Calculated properties

BaSrSi4 (P6/mmm) by r2SCAN meta-GGA -> D_calc 3.917 g/cm^3, nearest-neighbor distance averaged over all atoms 2.713 angstrom, cell length a 4.103 angstrom, unit-cell parameter c 19.62 angstrom, mean distance d_avg of the 12 nearest atoms from the Sr site 3.333 angstrom
WSn2S3Te2Se (Cm) by rev-vdW-DF2 -> D_calc 6.158 g/cm^3, nearest-neighbor distance averaged over all atoms 2.595 angstrom, cell length a 13.84 angstrom, unit cell dimension b 3.511 angstrom, unit-cell parameter c 9.696 angstrom, conventional unit-cell parameter β 102.9 deg
TiVNi8 (Pmmm) by r2SCAN meta-GGA -> D_calc 8.489 g/cm^3, nearest-neighbor distance averaged over all atoms 2.453 angstrom, cell length a 2.517 angstrom, unit cell dimension b 3.528 angstrom, unit-cell parameter c 12.52 angstrom, mean distance d_avg of the 12 nearest atoms from the Ti site 2.549 angstrom
Xe (Im-3m) by HSE06+D3 (remark: doubtful: the cell may not be fully relaxed) -> D_calc 2.995 g/cm^3, nearest-neighbor distance averaged over all atoms 4.556 angstrom, cell length a 5.261 angstrom, min. NN distance for Xe 4.556 angstrom [measured: Xe (fcc, Fm-3m): density 3.78 g/cm³]